{"formula": "hafnium oxide", "sg": "Pca2_1", "case": "W dopant on a Hf site, charge -3, spin 1/2, about C1 symmetry, nucleus: O with 1 W at 2.03 Å and 3 Hf at 2.04 to 2.86 Å, 2.03 Å from the atom with the most spin", "xc": "PBEsol on HSE06 geometries", "remark": "the electron may be partly the host's own", "Fermi contact hyperfine coupling a_iso of ¹⁷O [MHz]": 1.62, "anisotropic ¹⁷O hyperfine coupling constant b (A∥ = a + 2b) [MHz]": -7.01, "Voronoi spin population of the atom [electrons]": 0.062}